Computed values

Calculations on Si-site Zn (Zn_Si) in orthorhombic TiSi (space group Pnma, orthorhombic) with RPBE on r²SCAN geometries (remark: not checked against measurements) yield a solution energy of Zn relative to bulk Zn and bulk Si of 1.11 eV. With HSE06 on r²SCAN geometries, we obtain for an interstitial Ni atom in amorphous hydrogenated silicon carbonitride, a-SiCN:H, containing 21 at.% H (charge state 0, averaged over the lowest-energy site in each cell) (remark: not checked against measurements; the glass is a bond-switching model; the guest binds to a flaw of the glass in some cells; the glass settled further in some cells) a solution energy (atomic Ni reference) of -3.07 eV.